DFT results

Q: What does HSE06 (partly with r2SCAN force constants) + T-matrix and Boltzmann transport give for a C interstitial in aluminum nitride (defects of charge +2 at 1×10²⁰ cm⁻³, no scattering by free electrons or holes, mean over crystal directions) (remark: the same calculation in r2SCAN missed its lab check on dopants that give free carriers; the defect's scattering is probably a little low; from a small supercell, whose images affect the defect strongly; rough, as a distortion around the defect is nearly unstable)?
A: The lattice thermal conductivity κ_L at 300 K with the defect modeled as a massless force-constant perturbation is 107 W m⁻¹ K⁻¹.

Task: estimate the PBEsol (partly with r2SCAN force constants) + T-matrix and Boltzmann transport result for As on Ge's site in rutile GeO2 [P42/mnm] (charge +1, no free-carrier scattering, 1e20 defects/cm³, averaged over directions) (remark: the same calculation in r2SCAN missed its lab check on dopants that give free carriers; the change in the bonds probably reaches beyond the atoms calculated).
Answer: phonon thermal conductivity at 300 K with the defect's mass mismatch but unchanged force constants 44.9 W m⁻¹ K⁻¹

Q: What does PBEsol (partly with r2SCAN force constants) + T-matrix and Boltzmann transport give for F replacing O in monoclinic hafnia (O_3c site, defect charge +1, N_def = 1×10²⁰ cm⁻³, scattering by carriers omitted, directional average) (remark: the same calculation in r2SCAN missed its lab check on dopants that give free carriers; the host's anharmonic force constants fit less well than usual)?
A: The phonon thermal conductivity at 300 K with the defect's mass mismatch but unchanged force constants is 13.1 W m⁻¹ K⁻¹.

Q: What does PBEsol (partly with r2SCAN force constants) + T-matrix and Boltzmann transport give for Si replacing Al in alpha-aluminum oxide [R-3c] (defects of charge -1 at 1×10²⁰ cm⁻³, no scattering by free electrons or holes, mean over crystal directions) (remark: the same calculation in r2SCAN missed its lab check on dopants that give free carriers; the defect's scattering is probably a little low; rough, as a distortion around the defect is nearly unstable)?
A: The lattice contribution to thermal conductivity at 300 K including boundary scattering with L_b = 20 nm is 10.2 W m⁻¹ K⁻¹, the lattice contribution to thermal conductivity at 300 K including boundary scattering with L_b = 100 nm is 15.0 W m⁻¹ K⁻¹ and the lattice contribution to thermal conductivity at 300 K including boundary scattering with L_b = 1000 nm is 19.7 W m⁻¹ K⁻¹.

Task: estimate the HSE06 (partly with r2SCAN force constants) + T-matrix and Boltzmann transport result for Ru on Si's site in 3C-SiC [F-43m] (neutral) (remark: the same calculation in r2SCAN missed its lab check; may not be converged in the phonon mesh; from a small supercell, whose images affect the defect strongly).
Answer: lattice thermal conductivity κ_L (300 K, 1e17 defects/cm³) 536 W m⁻¹ K⁻¹, 300 K lattice thermal conductivity at a defect density of 1E18 cm-3 506 W m⁻¹ K⁻¹, κ_L at 300 K with 1 × 10¹⁹ defects/cm³ 408 W m⁻¹ K⁻¹ and κ_L at 300 K with 1 × 10²⁰ defects/cm³ 227 W m⁻¹ K⁻¹

Q: What does PBEsol (partly with r2SCAN force constants) + T-matrix and Boltzmann transport give for As replacing Ga in indium gallium zinc oxide [R3m] (ordered host, 1×10²⁰ defects per cm³ in charge state 0) (remark: the same calculation in r2SCAN missed its lab check; the real, disordered material conducts heat much less well)?
A: The phonon thermal conductivity normal to the c-axis at 300 K is 18.3 W m⁻¹ K⁻¹ and the c-axis lattice thermal conductivity κ_L at 300 K is 15.2 W m⁻¹ K⁻¹.

Q: What does r2SCAN + T-matrix and Boltzmann transport give for Fe on Zn's site in wurtzite ZnO [P63mc] (charge +1, 5 unpaired electrons, no free-carrier scattering, 1e20 defects/cm³) (remark: this method missed its lab check on dopants that give free carriers; the defect's scattering is probably a little low; leaves out scattering by the defect's spin or reorientation)?
A: The phonon thermal conductivity normal to the c-axis at 300 K is 43.1 W m⁻¹ K⁻¹ and the c-axis lattice thermal conductivity κ_L at 300 K is 47.2 W m⁻¹ K⁻¹.

Task: estimate the PBEsol (partly with r2SCAN force constants) + T-matrix and Boltzmann transport result for a Cu interstitial in gallium phosphide (defect charge +1, carrier-phonon scattering not included) (remark: the same calculation in r2SCAN missed its lab check on dopants that give free carriers; the defect's scattering is probably a little low; may not be converged in the phonon mesh).
Answer: lattice thermal conductivity κ_L (300 K, 1e17 defects/cm³) 95.6 W m⁻¹ K⁻¹, 300 K lattice thermal conductivity at a defect density of 1E18 cm-3 87.7 W m⁻¹ K⁻¹, κ_L at 300 K with 1 × 10¹⁹ defects/cm³ 64.4 W m⁻¹ K⁻¹, κ_L at 300 K with 1 × 10²⁰ defects/cm³ 33.9 W m⁻¹ K⁻¹ and lattice thermal conductivity (LTC) with 1 × 10^21 defects/cm^3 at T = 300 K 15.4 W m⁻¹ K⁻¹

Q: What does PBEsol (partly with r2SCAN force constants) + T-matrix and Boltzmann transport give for F on As's site in zinc-blende InAs [F-43m] (neutral, F relaxed off the site, like an interstitial beside a vacancy) (remark: the same calculation in r2SCAN missed its lab check; the host's gap nearly or wholly closes in this functional; rough, as an atom is too loosely held to be harmonic)?
A: The lattice thermal conductivity κ_L (300 K, 1e17 defects/cm³) is 20.7 W m⁻¹ K⁻¹, the 300 K lattice thermal conductivity at a defect density of 1E18 cm-3 is 19.9 W m⁻¹ K⁻¹, the κ_L at 300 K with 1 × 10¹⁹ defects/cm³ is 15.4 W m⁻¹ K⁻¹, the κ_L at 300 K with 1 × 10²⁰ defects/cm³ is 7.57 W m⁻¹ K⁻¹ and the lattice thermal conductivity (LTC) with 1 × 10^21 defects/cm^3 at T = 300 K is 2.84 W m⁻¹ K⁻¹.

Q: What does PBEsol (partly with r2SCAN force constants) + T-matrix and Boltzmann transport give for Re replacing Ga in gallium arsenide (electrically neutral, 1x10^20 defects/cc) (remark: the same calculation in r2SCAN missed its lab check; from a small supercell, whose images affect the defect strongly)?
A: The phonon thermal conductivity at 300 K with the defect's mass mismatch but unchanged force constants is 22.8 W m⁻¹ K⁻¹ and the lattice thermal conductivity at 300 K with defect scattering from force-constant changes only is 29.8 W m⁻¹ K⁻¹.

Q: What does r2SCAN + T-matrix and Boltzmann transport give for Co replacing Ga in beta-gallium(III) oxide [C2/m] (octahedral Ga site, neutral charge state, defect concentration 1 × 10²⁰ cm⁻³, lattice parameters b < c < a) (remark: this method missed its lab check)?
A: The κ_L along a at 300 K is 13.9 W m⁻¹ K⁻¹, the lattice contribution to the thermal conductivity along [010] at 300 K is 22.3 W m⁻¹ K⁻¹ and the lattice thermal conductivity perpendicular to the ab plane at 300 K is 17.9 W m⁻¹ K⁻¹.

Q: What does r2SCAN + T-matrix and Boltzmann transport give for Ru replacing Al in aluminum arsenide (q = +1, defect density 1×10²⁰ cm⁻³, without phonon-carrier scattering) (remark: this method missed its lab check on dopants that give free carriers)?
A: The phonon thermal conductivity at 300 K with the defect's mass mismatch but unchanged force constants is 46.7 W m⁻¹ K⁻¹.

Task: estimate the HSE06 (partly with r2SCAN force constants) + T-matrix and Boltzmann transport result for W on Ga's site in wurtzite GaN [P63mc] (charge +3, no free-carrier scattering, 1e20 defects/cm³, averaged over directions) (remark: the same calculation in r2SCAN missed its lab check on dopants that give free carriers; the defect's scattering is probably a little low; from a small supercell, whose images affect the defect strongly).
Answer: lattice contribution to thermal conductivity at 300 K including boundary scattering with L_b = 20 nm 13.7 W m⁻¹ K⁻¹, lattice contribution to thermal conductivity at 300 K including boundary scattering with L_b = 100 nm 25.4 W m⁻¹ K⁻¹ and lattice contribution to thermal conductivity at 300 K including boundary scattering with L_b = 1000 nm 45.3 W m⁻¹ K⁻¹

Task: estimate the r2SCAN + T-matrix and Boltzmann transport result for Mg on In's site in bixbyite In2O3 [Ia-3] (C2-symmetric In site, charge +1, no free-carrier scattering, 1e20 defects/cm³) (remark: this method missed its lab check on dopants that give free carriers; the defect's scattering is probably a little low).
Answer: lattice thermal conductivity at 300 K with defect scattering from force-constant changes only 11.6 W m⁻¹ K⁻¹

Q: What does HSE06 (partly with r2SCAN force constants) + T-matrix and Boltzmann transport give for Be on B's site in BN [F-43m] (charge -1, no free-carrier scattering, 1e20 defects/cm³) (remark: the same calculation in r2SCAN missed its lab check on dopants that give free carriers; the defect's scattering is probably a little low)?
A: The lattice contribution to thermal conductivity at 300 K including boundary scattering with L_b = 20 nm is 66.3 W m⁻¹ K⁻¹, the lattice contribution to thermal conductivity at 300 K including boundary scattering with L_b = 100 nm is 202 W m⁻¹ K⁻¹ and the lattice contribution to thermal conductivity at 300 K including boundary scattering with L_b = 1000 nm is 491 W m⁻¹ K⁻¹.

Q: What does PBEsol (partly with r2SCAN force constants) + T-matrix and Boltzmann transport give for Cr replacing Si in zinc-blende Ge₀.₅Si₀.₅ (chemically ordered model, uncharged defect, 2 unpaired e⁻) (remark: the same calculation in r2SCAN missed its lab check; leaves out scattering by the defect's spin or reorientation; from a small supercell, whose images affect the defect strongly; the real, disordered material conducts heat much less well)?
A: The lattice thermal conductivity κ_L (300 K, 1e17 defects/cm³) is 108 W m⁻¹ K⁻¹, the 300 K lattice thermal conductivity at a defect density of 1E18 cm-3 is 104 W m⁻¹ K⁻¹, the κ_L at 300 K with 1 × 10¹⁹ defects/cm³ is 84.2 W m⁻¹ K⁻¹, the κ_L at 300 K with 1 × 10²⁰ defects/cm³ is 45.2 W m⁻¹ K⁻¹ and the lattice thermal conductivity (LTC) with 1 × 10^21 defects/cm^3 at T = 300 K is 17.4 W m⁻¹ K⁻¹.

Task: estimate the HSE06 (partly with r2SCAN force constants) + T-matrix and Boltzmann transport result for In on Si's site in diamond cubic Si [Fd-3m] (charge -1, no free-carrier scattering, 1e20 defects/cm³) (remark: the same calculation in r2SCAN missed its lab check on dopants that give free carriers).
Answer: lattice contribution to thermal conductivity at 300 K including boundary scattering with L_b = 20 nm 13.5 W m⁻¹ K⁻¹, lattice contribution to thermal conductivity at 300 K including boundary scattering with L_b = 100 nm 26.2 W m⁻¹ K⁻¹ and lattice contribution to thermal conductivity at 300 K including boundary scattering with L_b = 1000 nm 40.1 W m⁻¹ K⁻¹

Q: What does r2SCAN + T-matrix and Boltzmann transport give for Er replacing Mg in magnesium oxide (q = +1, defect density 1×10²⁰ cm⁻³, without phonon-carrier scattering) (remark: this method missed its lab check on dopants that give free carriers; the defect's scattering is probably a little low)?
A: The lattice contribution to thermal conductivity at 300 K including boundary scattering with L_b = 20 nm is 16.1 W m⁻¹ K⁻¹, the lattice contribution to thermal conductivity at 300 K including boundary scattering with L_b = 100 nm is 23.9 W m⁻¹ K⁻¹ and the lattice contribution to thermal conductivity at 300 K including boundary scattering with L_b = 1000 nm is 30.3 W m⁻¹ K⁻¹.

Task: estimate the HSE06 (partly with r2SCAN force constants) + T-matrix and Boltzmann transport result for substitutional O in diamond (carbon) (defect charge -1, spin moment 1 μ_B, 1×10²⁰ defects per cm³, phonon-electron scattering not included) (remark: the same calculation in r2SCAN missed its lab check on dopants that give free carriers; leaves out scattering by the defect's spin or reorientation; rough, as its spin state depends on the k-points).
Answer: lattice contribution to thermal conductivity at 300 K including boundary scattering with L_b = 20 nm 63.3 W m⁻¹ K⁻¹, lattice contribution to thermal conductivity at 300 K including boundary scattering with L_b = 100 nm 167 W m⁻¹ K⁻¹ and lattice contribution to thermal conductivity at 300 K including boundary scattering with L_b = 1000 nm 338 W m⁻¹ K⁻¹

Task: estimate the HSE06 (partly with r2SCAN force constants) + T-matrix and Boltzmann transport result for Li on Ge's site in diamond-cubic Ge [Fd-3m] (charge -3, Li relaxed off the site, like an interstitial beside a vacancy, no free-carrier scattering) (remark: the same calculation in r2SCAN missed its lab check on dopants that give free carriers; rough, as its electronic state depends on the k-points; rough, as an atom is too loosely held to be harmonic).
Answer: lattice thermal conductivity κ_L (300 K, 1e17 defects/cm³) 66.2 W m⁻¹ K⁻¹, 300 K lattice thermal conductivity at a defect density of 1E18 cm-3 64.1 W m⁻¹ K⁻¹, κ_L at 300 K with 1 × 10¹⁹ defects/cm³ 51.3 W m⁻¹ K⁻¹ and κ_L at 300 K with 1 × 10²⁰ defects/cm³ 24.6 W m⁻¹ K⁻¹

Task: estimate the PBEsol (partly with r2SCAN force constants) + T-matrix and Boltzmann transport result for P replacing N in indium nitride (electrically neutral, 1x10^20 defects/cc) (remark: the same calculation in r2SCAN missed its lab check; the host's gap nearly or wholly closes in this functional).
Answer: phonon thermal conductivity normal to the c-axis at 300 K 63.5 W m⁻¹ K⁻¹ and c-axis lattice thermal conductivity κ_L at 300 K 68.0 W m⁻¹ K⁻¹

Q: What does r2SCAN + T-matrix and Boltzmann transport give for Mg replacing B in zinc-blende boron phosphide (defect charge -1, carrier-phonon scattering not included) (remark: this method missed its lab check on dopants that give free carriers)?
A: The lattice thermal conductivity κ_L (300 K, 1e17 defects/cm³) is 469 W m⁻¹ K⁻¹, the 300 K lattice thermal conductivity at a defect density of 1E18 cm-3 is 443 W m⁻¹ K⁻¹, the κ_L at 300 K with 1 × 10¹⁹ defects/cm³ is 336 W m⁻¹ K⁻¹, the κ_L at 300 K with 1 × 10²⁰ defects/cm³ is 166 W m⁻¹ K⁻¹ and the lattice thermal conductivity (LTC) with 1 × 10^21 defects/cm^3 at T = 300 K is 60.3 W m⁻¹ K⁻¹.

Q: What does PBEsol (partly with r2SCAN force constants) + T-matrix and Boltzmann transport give for vanadium replacing Si in beta-silicon nitride [P6₃/m] (q = -1, S = 2/2, without phonon–carrier scattering, orientational average) (remark: the same calculation in r2SCAN missed its lab check on dopants that give free carriers; the defect's scattering is probably a little low; leaves out scattering by the defect's spin or reorientation; this method makes the pure crystal's conductivity far too high)?
A: The lattice thermal conductivity κ_L (300 K, 1e17 defects/cm³) is 162 W m⁻¹ K⁻¹, the 300 K lattice thermal conductivity at a defect density of 1E18 cm-3 is 158 W m⁻¹ K⁻¹, the κ_L at 300 K with 1 × 10¹⁹ defects/cm³ is 131 W m⁻¹ K⁻¹, the κ_L at 300 K with 1 × 10²⁰ defects/cm³ is 67.7 W m⁻¹ K⁻¹ and the lattice thermal conductivity (LTC) with 1 × 10^21 defects/cm^3 at T = 300 K is 25.7 W m⁻¹ K⁻¹.

Q: What does r2SCAN + T-matrix and Boltzmann transport give for Zn replacing Sn in cassiterite (tin dioxide) (direction-averaged, defect charge -2, carrier-phonon scattering not included) (remark: this method missed its lab check on dopants that give free carriers; the defect's scattering is probably a little low; the change in the bonds probably reaches beyond the atoms calculated)?
A: The lattice thermal conductivity κ_L (300 K, 1e17 defects/cm³) is 47.1 W m⁻¹ K⁻¹, the 300 K lattice thermal conductivity at a defect density of 1E18 cm-3 is 47.0 W m⁻¹ K⁻¹, the κ_L at 300 K with 1 × 10¹⁹ defects/cm³ is 46.1 W m⁻¹ K⁻¹, the κ_L at 300 K with 1 × 10²⁰ defects/cm³ is 39.2 W m⁻¹ K⁻¹ and the lattice thermal conductivity (LTC) with 1 × 10^21 defects/cm^3 at T = 300 K is 20.8 W m⁻¹ K⁻¹.